zinc oxide (0001̄) covered by nickel arsenide
functional: DFT (r2SCAN)
γ_int: 1.21 J/m²

Cu on Si(111)
functional: DFT (r2SCAN)
γ_int: 0.70 J/m²

SiGe (110) covered by Ti₂Cu₃
functional: DFT (r2SCAN)
γ_int: -0.15 J/m²

Sc2Sb on H-terminated diamond(110)
functional: DFT (r2SCAN)
γ_int: -0.40 J/m²

germanium (110) covered by dinickel germanide
functional: DFT (r2SCAN)
γ_int: 0.78 J/m²

HfPd3 on ZnO(000-1)
functional: DFT (r2SCAN)
γ_int: -0.75 J/m²

indium phosphide (001) covered by TiIr₃
functional: DFT (r2SCAN)
γ_int: 0.72 J/m²

O-terminated diamond (111) covered by beryllium
functional: DFT (r2SCAN)
γ_int: -7.68 J/m²